Calculated properties

PBE+D3(BJ) gives W2MoS6 in Cm (+2.4% biaxial strain in the (001) plane) a volume of 18.0 Å³ per atom.